Computed values

## ZnCd3Se4O12 (P-1)
GGA-PBEsol results
mean bond length at the Zn site for 6-fold coordination: 2.155 Å

## CuZn4Sr (Cmmm)
GGA-PBEsol results
mean bond length at the Zn site for 6-fold coordination: 2.616 Å